DFT results

At the PBEsol ΔSCF on r²SCAN+rVV10 geometries level, a surface Ti atom (bonded to 5 N, and to F of the adsorbate; 0.1 Å below the adsorbate-free surface's top heavy atom; one of 4 alike) beside intact adsorbed SiF4 on bare TiN(100) (coverage 0.86 per nm²) (remark: its lab check passed, but had no case like this) shows a Ti 2p3/2 binding energy shift relative to the substrate peak of 0.05 eV.

At the r²SCAN ΔSCF on r²SCAN+rVV10 geometries level, a surface Ti atom (bonded to 6 Si, and to 5 C of the adsorbate; 0.5 Å above the adsorbate-free surface's top heavy atom) beside intact adsorbed Pt(MeCp)Me3 on TiSi2(001) (Strukturbericht C54, clean surface) (θ = 0.64 nm⁻²) (remark: its lab check passed, but had no case like this; the thin slab distorts; the surface is metastable, as it has a lower form; partly dissociated, with a bond stretched by over 18%; at best metastable, as a reacted form is lower) shows a Ti 2p3/2 binding energy shift relative to the substrate peak of 0.89 eV, an initial-state part of BE(Ti 2p3/2) − BE(substrate Ti 2p3/2) of 1.35 eV and a ΔBE_final(Ti 2p3/2) vs. substrate peak of -0.46 eV.